## amorphous In-Ga-Zn-O (In:Ga:Zn = 10:1:1), O atom (of a hydroxyl; neighbours Zn at 2.13 Å (which has 5 O), In at 2.20 Å (6 O), In at 2.28 Å (5 O); H at 1.003 Å; 1.0 Å from the defect) at interstitial H (charge +1; as a hydroxyl; nearest metals Zn at 2.4 Å, In at 2.6 Å, Ga at 2.6 Å, In at 2.7 Å and In at 2.8 Å), 1 eV smearing, energy calibration from the experimental ZnO peak position
r²SCAN with half a core hole results
remark: such values missed their lab check; a learned potential made the glass
oxygen K-edge XAS onset (0.25 Mb cross-section threshold): 533.26 eV
intensity-weighted mean energy of the O K-edge absorption (528–548 eV): 539.93 eV
energy of the 1st of 3 peaks in the oxygen K-edge X-ray absorption spectrum: 535.3 eV
energy of the 2nd of 3 peaks in the O K-edge XANES: 539.9 eV
oxygen K-edge NEXAFS peak position (3rd peak out of 3): 541.7 eV

## amorphous In-Ga-Zn-O (In:Ga:Zn = 1:1:4), O atom (of a hydroxyl; neighbours Zn at 1.98 Å (which has 4 O), In at 2.06 Å (5 O); H at 0.985 Å; 0.99 Å from the defect) at interstitial H (charge +1; as a hydroxyl; nearest metals Zn at 2.3 Å, Ga at 2.5 Å, Zn at 2.5 Å, In at 2.6 Å and Zn at 2.9 Å), 1 eV smearing, energy calibration from the experimental ZnO peak position
r²SCAN with half a core hole results
remark: such values missed their lab check; a learned potential made the glass; includes a lasting rearrangement of the glass
oxygen K-edge XAS onset (0.25 Mb cross-section threshold): 532.80 eV
intensity-weighted mean energy of the O K-edge absorption (528–548 eV): 540.06 eV
energy of the 1st of 2 peaks in the oxygen K-edge X-ray absorption spectrum: 535.2 eV
energy of the 2nd of 2 peaks in the O K-edge XANES: 540.4 eV

## amorphous In-Ga-Zn-O (In:Ga:Zn = 2:1:1), O atom (of a hydroxyl; neighbours Zn at 2.06 Å (which has 5 O), Ga at 2.08 Å (5 O), In at 2.12 Å (6 O); H at 0.997 Å; 1.0 Å from the defect) at interstitial H (charge +1; as a hydroxyl; nearest metals Zn at 2.5 Å, Ga at 2.5 Å, In at 2.6 Å, Ga at 2.7 Å and In at 2.8 Å), 1 eV smearing, energy calibration from the experimental ZnO peak position
r²SCAN with half a core hole results
remark: such values missed their lab check; a learned potential made the glass
oxygen K-edge XAS onset (0.25 Mb cross-section threshold): 534.36 eV
intensity-weighted mean energy of the O K-edge absorption (528–548 eV): 540.33 eV
X-ray energy at which the O K-edge absorption has its only peak: 541.3 eV

## InGaZnO4 in the amorphous state, O atom (neighbours Zn at 1.92 Å (which has 4 O), In at 2.08 Å (5 O), In at 2.08 Å (5 O); 3.91 Å from the defect) at an O vacancy (charge 0; the missing O was bonded to 2 In and 2 Zn; nearest metals In at 1.4 Å, Zn at 1.8 Å, In at 2.4 Å, Zn at 2.8 Å and In at 3.8 Å), 1 eV smearing, energy calibration from the experimental ZnO peak position
r²SCAN with a full core hole results
remark: such values missed their lab check; a learned potential made the glass
oxygen K-edge XAS onset (0.25 Mb cross-section threshold): 531.25 eV
intensity-weighted mean energy of the O K-edge absorption (528–548 eV): 538.34 eV
energy of the 1st of 3 peaks in the oxygen K-edge X-ray absorption spectrum: 533.1 eV
energy of the 2nd of 3 peaks in the O K-edge XANES: 535.0 eV
oxygen K-edge NEXAFS peak position (3rd peak out of 3): 539.6 eV

## amorphous InZnO_x (In/Zn = 1/3), O atom (of a hydroxyl; neighbours Zn at 1.99 Å (which has 4 O), Zn at 2.01 Å (4 O), Zn at 2.02 Å (4 O); H at 0.995 Å; 1.0 Å from the defect) at interstitial H (charge +1; as a hydroxyl; nearest metals Zn at 2.5 Å, Zn at 2.5 Å, Zn at 2.5 Å, Zn at 2.6 Å and Zn at 2.7 Å), 1 eV smearing, energy calibration from the experimental ZnO peak position
r²SCAN with a full core hole results
remark: such values missed their lab check; a learned potential made the glass
oxygen K-edge XAS onset (0.25 Mb cross-section threshold): 533.90 eV
intensity-weighted mean energy of the O K-edge absorption (528–548 eV): 539.64 eV
energy of the 1st of 2 peaks in the oxygen K-edge X-ray absorption spectrum: 536.4 eV
energy of the 2nd of 2 peaks in the O K-edge XANES: 539.7 eV

## amorphous In-Ga-Zn oxide (In:Ga:Zn = 4:1:1), O atom (neighbours Ga at 2.05 Å (which has 5 O), In at 2.11 Å (5 O), In at 2.24 Å (6 O), In at 2.29 Å (6 O)), defect-free, quenched sample 1, 1 eV broadening, energy scale calibrated to ZnO's measured peak
LAK with a full core hole on r²SCAN geometries results
remark: such values missed their lab check; a learned potential made the glass
oxygen K-edge XAS onset (0.25 Mb cross-section threshold): 531.77 eV
intensity-weighted mean energy of the O K-edge absorption (528–548 eV): 538.27 eV
energy of the 1st of 2 peaks in the oxygen K-edge X-ray absorption spectrum: 533.3 eV
energy of the 2nd of 2 peaks in the O K-edge XANES: 538.2 eV

## amorphous InGaO_x (In/Ga = 3/1), O atom (neighbours Ga at 1.84 Å (which has 4 O), In at 2.11 Å (5 O), In at 2.21 Å (6 O); 2.57 Å from the defect) at an O vacancy (charge 0; the missing O was bonded to 2 In and 2 Ga; nearest metals Ga at 1.8 Å, In at 1.9 Å, Ga at 2.2 Å, In at 2.7 Å and Ga at 3.3 Å), 1 eV smearing, energy calibration from the experimental ZnO peak position
r²SCAN with half a core hole results
remark: such values missed their lab check; a learned potential made the glass; it may ionize in a larger cell
oxygen K-edge XAS onset (0.25 Mb cross-section threshold): 531.59 eV
intensity-weighted mean energy of the O K-edge absorption (528–548 eV): 538.59 eV
energy of the 1st of 3 peaks in the oxygen K-edge X-ray absorption spectrum: 533.5 eV
energy of the 2nd of 3 peaks in the O K-edge XANES: 537.6 eV
oxygen K-edge NEXAFS peak position (3rd peak out of 3): 543.2 eV

## amorphous In-Zn oxide (In:Zn = 1:1), O atom (neighbours Zn at 1.92 Å (which has 4 O), Zn at 1.92 Å (4 O), In at 2.24 Å (5 O), In at 2.44 Å (6 O)), defect-free, quenched sample 2, 1 eV broadening, energy scale calibrated to ZnO's measured peak
r²SCAN with a full core hole results
remark: such values missed their lab check; a learned potential made the glass
oxygen K-edge XAS onset (0.25 Mb cross-section threshold): 531.72 eV
intensity-weighted mean energy of the O K-edge absorption (528–548 eV): 538.37 eV
energy of the 1st of 3 peaks in the oxygen K-edge X-ray absorption spectrum: 533.6 eV
energy of the 2nd of 3 peaks in the O K-edge XANES: 535.6 eV
oxygen K-edge NEXAFS peak position (3rd peak out of 3): 545.1 eV

## amorphous In-Ga-Zn-O (In:Ga:Zn = 5:1:3), O atom (neighbours Ga at 1.87 Å (which has 4 O), Zn at 1.88 Å (3 O), Zn at 1.91 Å (4 O); 2.86 Å from the defect) at an O vacancy (charge +2; the missing O was bonded to 2 In and 2 Zn; nearest metals In at 2.4 Å, Zn at 2.5 Å, Zn at 2.5 Å, In at 2.7 Å and Zn at 3.0 Å), 1 eV smearing, energy calibration from the experimental ZnO peak position
r²SCAN with half a core hole results
remark: such values missed their lab check; a learned potential made the glass
oxygen K-edge XAS onset (0.25 Mb cross-section threshold): 531.81 eV
intensity-weighted mean energy of the O K-edge absorption (528–548 eV): 538.99 eV
energy of the 1st of 4 peaks in the oxygen K-edge X-ray absorption spectrum: 535.5 eV
energy of the 2nd of 4 peaks in the O K-edge XANES: 538.1 eV
oxygen K-edge NEXAFS peak position (3rd peak out of 4): 540.1 eV
E_peak (O K-edge XAS, peak 4 of 4): 544.7 eV

## amorphous In-Ga-Zn-O (In:Ga:Zn = 3:1:1), random O atom, undefected
LAK with a full core hole on r²SCAN geometries results
remark: such values missed their lab check; a learned potential made the glass
O K-edge XAS onset energy averaged over the 5 sites coordinated by 3 In (at a cross section of 0.25 Mb, broadened by 1 eV, aligned to the experimental ZnO peak): 531.05 eV
mean E_onset at the O K edge (7 sites bonded to 3 In + 1 Ga, threshold 0.25 Mb, broadening 1 eV, calibrated to expt. ZnO peak): 531.93 eV
O K-edge XAS onset energy averaged over the 4 sites coordinated by 4 In (at a cross section of 0.25 Mb, broadened by 1 eV, aligned to the experimental ZnO peak): 531.63 eV
E_centroid (O K-edge XAS, 528–548 eV, 1 eV broadening, calibrated to expt. ZnO peak, avg. of 32 sites): 538.37 eV
lowest of 32 site-resolved oxygen K-edge absorption centroids (taken from 528 to 548 eV, spectra broadened by 1 eV and calibrated to the experimental ZnO peak): 537.88 eV
center of gravity of the O K-edge absorption spectrum between 528 and 548 eV (broadened by 1 eV, calibrated against the measured peak of ZnO, highest of 32 sites): 538.83 eV

## In2O3 in the amorphous state, O atom (of a hydroxyl; neighbours In at 2.14 Å (which has 5 O), In at 2.25 Å (6 O); H at 0.989 Å; 0.99 Å from the defect) at interstitial H (charge +1; as a hydroxyl; nearest metals In at 2.7 Å, In at 2.7 Å, In at 2.8 Å, In at 3.1 Å and In at 3.3 Å), 1 eV smearing, energy calibration from the experimental ZnO peak position
r²SCAN with half a core hole results
remark: such values missed their lab check; a learned potential made the glass; includes a lasting rearrangement of the glass
oxygen K-edge XAS onset (0.25 Mb cross-section threshold): 532.63 eV
intensity-weighted mean energy of the O K-edge absorption (528–548 eV): 539.53 eV
energy of the 1st of 3 peaks in the oxygen K-edge X-ray absorption spectrum: 534.7 eV
energy of the 2nd of 3 peaks in the O K-edge XANES: 537.9 eV
oxygen K-edge NEXAFS peak position (3rd peak out of 3): 540.6 eV

## amorphous In-Ga-Zn-O (In:Ga:Zn = 1:1:2), O atom (neighbours Ga at 1.88 Å (which has 4 O), In at 2.06 Å (5 O), In at 2.19 Å (6 O)), quenched sample no. 2, free of defects, convolved with a 1 eV broadening function, energies calibrated on the observed peak of ZnO
LAK with a full core hole on r²SCAN geometries results
remark: such values missed their lab check; a learned potential made the glass
oxygen K-edge XAS onset (0.25 Mb cross-section threshold): 531.95 eV
intensity-weighted mean energy of the O K-edge absorption (528–548 eV): 538.06 eV
energy of the 1st of 2 peaks in the oxygen K-edge X-ray absorption spectrum: 534.0 eV
energy of the 2nd of 2 peaks in the O K-edge XANES: 537.0 eV

## amorphous In-Ga-Zn oxide (In:Ga:Zn = 3:1:2), O atom (neighbours In at 2.11 Å (which has 6 O), In at 2.17 Å (6 O), In at 2.19 Å (5 O), Zn at 2.23 Å (5 O)), defect-free, quenched sample 3, 1 eV broadening, energy scale calibrated to ZnO's measured peak
r²SCAN with a full core hole results
remark: such values missed their lab check; a learned potential made the glass
oxygen K-edge XAS onset (0.25 Mb cross-section threshold): 531.30 eV
intensity-weighted mean energy of the O K-edge absorption (528–548 eV): 538.23 eV
energy of the 1st of 4 peaks in the oxygen K-edge X-ray absorption spectrum: 533.3 eV
energy of the 2nd of 4 peaks in the O K-edge XANES: 535.8 eV
oxygen K-edge NEXAFS peak position (3rd peak out of 4): 537.7 eV
E_peak (O K-edge XAS, peak 4 of 4): 540.4 eV

## Ga2O3 in the amorphous state, O atom (neighbours Ga at 1.83 Å (which has 4 O), Ga at 1.91 Å (5 O), Ga at 1.94 Å (5 O)), quenched sample no. 3, free of defects, convolved with a 1 eV broadening function, energies calibrated on the observed peak of ZnO
r²SCAN with a full core hole results
remark: such values missed their lab check; a learned potential made the glass
oxygen K-edge XAS onset (0.25 Mb cross-section threshold): 532.67 eV
intensity-weighted mean energy of the O K-edge absorption (528–548 eV): 539.11 eV
energy of the 1st of 3 peaks in the oxygen K-edge X-ray absorption spectrum: 534.3 eV
energy of the 2nd of 3 peaks in the O K-edge XANES: 538.3 eV
oxygen K-edge NEXAFS peak position (3rd peak out of 3): 541.9 eV

## amorphous In-Ga-Zn oxide (In:Ga:Zn = 2:1:2), O atom (neighbours Zn at 1.92 Å (which has 4 O), Zn at 1.94 Å (4 O), In at 2.01 Å (4 O); 3.12 Å from the defect) at an O vacancy (charge +2; the missing O was bonded to 3 In; nearest metals In at 2.5 Å, In at 2.5 Å, In at 2.5 Å, In at 3.3 Å and Zn at 3.4 Å), 1 eV broadening, energy scale calibrated to ZnO's measured peak
LAK with a full core hole on r²SCAN geometries results
remark: such values missed their lab check; a learned potential made the glass; includes a lasting rearrangement of the glass
oxygen K-edge XAS onset (0.25 Mb cross-section threshold): 529.94 eV
intensity-weighted mean energy of the O K-edge absorption (528–548 eV): 538.16 eV
energy of the 1st of 3 peaks in the oxygen K-edge X-ray absorption spectrum: 530.3 eV
energy of the 2nd of 3 peaks in the O K-edge XANES: 536.0 eV
oxygen K-edge NEXAFS peak position (3rd peak out of 3): 542.6 eV

## amorphous In-Ga oxide (In:Ga = 1:1), O atom (neighbours Ga at 1.83 Å (which has 4 O), In at 2.05 Å (5 O), In at 2.19 Å (6 O); 2.9 Å from the defect) at an O vacancy (charge 0; the missing O was bonded to 3 In; nearest metals In at 1.7 Å, In at 1.9 Å, In at 2.6 Å, Ga at 3.4 Å and Ga at 3.5 Å), 1 eV broadening, energy scale calibrated to ZnO's measured peak
LAK with a full core hole on r²SCAN geometries results
remark: such values missed their lab check; a learned potential made the glass
oxygen K-edge XAS onset (0.25 Mb cross-section threshold): 531.28 eV
intensity-weighted mean energy of the O K-edge absorption (528–548 eV): 538.68 eV
energy of the 1st of 4 peaks in the oxygen K-edge X-ray absorption spectrum: 533.8 eV
energy of the 2nd of 4 peaks in the O K-edge XANES: 536.5 eV
oxygen K-edge NEXAFS peak position (3rd peak out of 4): 538.2 eV
E_peak (O K-edge XAS, peak 4 of 4): 544.7 eV